DFT results

Within DFT-HSE06, technetium incorporated on the hafnium sublattice in monoclinic HfO2 (charge -2, spin 1/2, about C1 symmetry, nucleus: O with 3 Hf at 2.08 to 2.23 Å and 1 Tc at 2.27 Å, 2.27 Å from the atom with the most spin) is found to have an oxygen-17 hyperfine interaction tensor eigenvalue closest to zero of -5.70 MHz, a ¹⁷O A-tensor eigenvalue of intermediate magnitude of -6.59 MHz, a ¹⁷O principal hyperfine coupling constant (largest in magnitude) of -13.7 MHz and a core contribution to the ¹⁷O Fermi contact term of 1.01 MHz.

Within DFT-HSE06, N on O's site next to N on O's site in θ-Al2O3 (space group C2/m) (charge +1, spin 1/2, on the O site with 3 Al at a mean 1.79 Å and the O site with 3 Al at a mean 1.79 Å, about C2h symmetry, nucleus: O with 3 Al at 1.73 to 1.91 Å, 3.22 Å from the atom with the most spin, mean of 4 alike) (remark: this charge is never the stable one) is found to have an oxygen-17 hyperfine interaction tensor eigenvalue closest to zero of 0.31 MHz, a ¹⁷O A-tensor eigenvalue of intermediate magnitude of 0.36 MHz, a ¹⁷O principal hyperfine coupling constant (largest in magnitude) of -1.52 MHz and a core contribution to the ¹⁷O Fermi contact term of 0.35 MHz.

Germanium incorporated on the zirconium sublattice paired with silicon incorporated on the zirconium sublattice in baddeleyite (ZrO2) (charge -1, spin 1/2, about C1 symmetry, nucleus: O with 1 Ge at 1.85 Å and 2 Zr at 2.07 to 2.17 Å, 1.85 Å from the atom with the most spin) was studied in DFT-HSE06 (remark: this charge is never the stable one), where its oxygen-17 hyperfine interaction tensor eigenvalue closest to zero equals -38.2 MHz, its ¹⁷O A-tensor eigenvalue of intermediate magnitude equals -38.4 MHz, its ¹⁷O principal hyperfine coupling constant (largest in magnitude) equals -81.8 MHz and its core contribution to the ¹⁷O Fermi contact term equals 11.3 MHz.

Within DFT-HSE06, beryllium incorporated on the gallium sublattice paired with magnesium incorporated on the gallium sublattice in monoclinic Ga2O3 (charge -1, spin 1/2, on the Ga site with 4 O at a mean 1.84 Å and the Ga site with 6 O at a mean 2.00 Å, about C1 symmetry, nucleus: O with 1 Be at 1.66 Å and 2 Ga at 1.93 Å, 2.63 Å from the atom with the most spin) is found to have an oxygen-17 hyperfine interaction tensor eigenvalue closest to zero of 2.40 MHz, a ¹⁷O A-tensor eigenvalue of intermediate magnitude of 2.56 MHz, a ¹⁷O principal hyperfine coupling constant (largest in magnitude) of -21.3 MHz and a core contribution to the ¹⁷O Fermi contact term of 6.51 MHz.